crystal & space group & functional & remark & result & measured \\
\hline
Ba2CoSbO6 & C2/c & r2SCAN+U & - & maximum atomic magnetic moment μ$_{max}$ 2.97 μB; saturation magnetisation μ_0M_s 0.00 T; lowest energy among non-FM spin configurations, referenced to FM -57 meV per magnetic atom & - \\
Mn$_{2}$CrO$_{6}$ & P4$_{2}$/mnm, no. 136 & r2SCAN+rVV10 & - & maximum atomic magnetic moment μ$_{max}$ 2.39 μB; saturation magnetisation μ_0M_s 0.00 T; lowest energy among non-FM spin configurations, referenced to FM -37 meV per magnetic atom & - \\
UGeSe & P4/nmm, no. 129 & DFT (PBE) & - & maximum atomic magnetic moment μ$_{max}$ 1.98 μB; saturation magnetisation μ_0M_s 0.00 T; magnitude of the spin polarization at the Fermi level 0.0 %; lowest energy among non-FM spin configurations, referenced to FM -13 meV per magnetic atom & UGeSe (UGeTe type, I4/mmm): ordered moment = 0.3 μB (for U) \\
K$_{2}$NaGdCl$_{6}$ & I4/m, no. 87 & r2SCAN+rVV10 & the magnetic order is undecided & maximum atomic magnetic moment μ$_{max}$ 6.94 μB; saturation magnetisation μ_0M_s 0.29 T; lowest energy among non-FM spin configurations, referenced to FM 0.0 meV per magnetic atom & - \\
Mn$_{4}$RuAu & P4/mmm, no. 123 & DFT (r2SCAN) & - & maximum atomic magnetic moment μ$_{max}$ 3.90 μB; saturation magnetisation μ_0M_s 0.00 T; magnitude of the spin polarization at the Fermi level 0.0 %; lowest energy among non-FM spin configurations, referenced to FM -328 meV per magnetic atom & - \\
Mn2GeRuO6 & R-3 & r2SCAN+U & - & maximum atomic magnetic moment μ$_{max}$ 4.12 μB; lowest energy among non-FM spin configurations, referenced to FM -5 meV per magnetic atom & - \\
Li$_{2}$Fe$_{5}$S$_{8}$ & P1, no. 1 & DFT (r2SCAN) & - & maximum atomic magnetic moment μ$_{max}$ 3.41 μB; saturation magnetisation μ_0M_s 0.15 T; lowest energy among non-FM spin configurations, referenced to FM -451 meV per magnetic atom & - \\
Ca$_{5}$Y$_{2}$Ge$_{2}$Si$_{8}$ & Amm2, no. 38 & DFT (r2SCAN) & - & maximum atomic magnetic moment μ$_{max}$ 0.05 μB; saturation magnetisation μ_0M_s 0.02 T; magnitude of the spin polarization at the Fermi level 1 %; lowest energy among non-FM spin configurations, referenced to FM 8 meV per magnetic atom & - \\
MnCo3N & Pm-3m & DFT (r2SCAN) & - & maximum atomic magnetic moment μ$_{max}$ 3.88 μB; saturation magnetisation μ_0M_s 1.87 T; magnitude of the spin polarization at the Fermi level 15 %; lowest energy among non-FM spin configurations, referenced to FM 214 meV per magnetic atom & - \\
Mn3O2F2 & C2 & r2SCAN+U & - & maximum atomic magnetic moment μ$_{max}$ 4.07 μB; saturation magnetisation μ_0M_s 0.00 T; lowest energy among non-FM spin configurations, referenced to FM -118.7 meV per magnetic atom & - \\
CeNi$_{11}$Sb & Imm2, no. 44 & DFT (PBE) & - & maximum atomic magnetic moment μ$_{max}$ 0.20 μB; saturation magnetisation μ_0M_s 0.11 T; magnitude of the spin polarization at the Fermi level 30 %; lowest energy among non-FM spin configurations, referenced to FM 0.0 meV per magnetic atom & - \\
β-TiBr$_{3}$ & - & r2SCAN+U+rVV10 & - & maximum atomic magnetic moment μ$_{max}$ 0.80 μB; saturation magnetisation μ_0M_s 0.00 T; lowest energy among non-FM spin configurations, referenced to FM -150 meV per magnetic atom & - \\
FeBe3 & P63/mmc & DFT (PBE) & - & maximum atomic magnetic moment μ$_{max}$ 1.06 μB; saturation magnetisation μ_0M_s 0.00 T; magnitude of the spin polarization at the Fermi level 0.0 %; lowest energy among non-FM spin configurations, referenced to FM -15 meV per magnetic atom & - \\
TiICl2 & P-1 & r2SCAN+U & - & maximum atomic magnetic moment μ$_{max}$ 0.84 μB; saturation magnetisation μ_0M_s 0.00 T; lowest energy among non-FM spin configurations, referenced to FM -35 meV per magnetic atom & - \\
Li$_{3}$Co$_{4}$O$_{7}$ & Cm, no. 8 & r2SCAN+U & - & maximum atomic magnetic moment μ$_{max}$ 2.54 μB; saturation magnetisation μ_0M_s 0.00 T; lowest energy among non-FM spin configurations, referenced to FM -12 meV per magnetic atom & - \\
C6 N6 Ni2 Os1 & P3̄1m & DFT (r2SCAN) & - & maximum atomic magnetic moment μ$_{max}$ 1.61 μB; saturation magnetisation μ_0M_s 0.00 T; lowest energy among non-FM spin configurations, referenced to FM -11 meV per magnetic atom & - \\